Computed values

ordered GeSe0.25Te0.75 [Pm], at 4 gigapascals
functional: DFT (LDA)
remark: doubtful: the gap is so narrow that the bands may be crossed or inverted
calculated E_g (direct): 0.066 eV